DFT results

- Mo3Te8W in #25, (010) plane strained biaxially by -0.8%: HSE06@PBE calculated minimum direct band gap 1.262 eV
- CuAu-ordered GaAlAs2 in P-4m2: LDA (VWN) calculated minimum direct band gap 0.647 eV
- Mo4SSe7 in P3m1, -1.6% biaxial strain in the (0001) plane: HSE06@PBE calculated minimum direct band gap 1.796 eV
- GeIn2O7Si in #8, (100) plane strained biaxially by +0.75%: GGA-PBE calculated minimum direct band gap 2.200 eV
- Mo3S6Te2W in #44, (010) plane strained biaxially by +1.5%: r2SCAN+D3(BJ) calculated minimum direct band gap 0.539 eV
- Ga2SSe in #31, pressure: 2 GPa: HSE06@PBE calculated minimum direct band gap 2.604 eV
- AlBiO3 in #160, (0001) plane strained biaxially by -2%: HSE06@PBE calculated minimum direct band gap 3.998 eV
- cubic NaO3Ta in #221: HSE06@PBE calculated minimum direct band gap 4.819 eV [observed: NaO3Ta (orthorhombic perovskite, Pnma): band gap 4.0 eV]
- Ge2HfO8Zr in #119: PBE0@PBE calculated minimum direct band gap 6.601 eV
- AlBaHSi in #156, (10-10) plane strained biaxially by +2%: GW (G₀W₀@PBE) (remark: doubtful: the step to a band edge, which was taken from another method's bands, may not hold here) calculated minimum direct band gap 1.505 eV
- Ge3O8Si in #5, biaxially strained by -2.4% in the (010) plane, cell otherwise fixed: HSE06@PBE calculated minimum direct band gap 5.515 eV
- zinc-blende GaAs in F-43m, +4.5% uniaxial strain along [110]: GGA-PBEsol (remark: doubtful: the gap is so narrow that the bands may be crossed or inverted) calculated minimum direct band gap 0.101 eV [observed: unstrained GaAs (sphalerite, F-43m): band gap 1.43 eV (at Γ)]
- cubic perovskite CsCdF3 in Pm-3m, +1% uniaxial strain along [110]: GGA-PBE calculated minimum direct band gap 4.176 eV
- GaInSe2, isolated sheet: HSE calculated minimum direct band gap 2.313 eV
- BiSbSe3 in #8, pressure: 6 GPa: r2SCAN+D3(BJ) (remark: doubtful: the gap is so narrow that the bands may be crossed or inverted) calculated minimum direct band gap 0.400 eV
- Se4SnZr in #82: HSE06@PBE calculated minimum direct band gap 2.083 eV
- KNiPS4 in #136, biaxially strained by +3% in the (001) plane, cell otherwise fixed: HSEsol calculated minimum direct band gap 2.889 eV
- 2H delafossite AlAuO2, (0001) plane strained biaxially by -0.5%: GLLB-SC calculated minimum direct band gap 2.762 eV
- ZrHf2SSe5 in P3m1: HSE06@PBE calculated minimum direct band gap 2.157 eV
- GeO4Sn in #65, uniaxially strained by -0.8% along [100]: LDA calculated minimum direct band gap 0.563 eV
- BrClI2In4 in #8: HSE calculated minimum direct band gap 1.432 eV
- AlBN2 in #160: r2SCAN+rVV10 calculated minimum direct band gap 4.574 eV
- Li2MgO4Zr in #119, uniaxially strained by -0.8% along [001]: GGA-PBEsol calculated minimum direct band gap 3.261 eV
- cubic Br3CsPb, [001]–[110] shear strain: +0.75%: HSEsol calculated minimum direct band gap 2.362 eV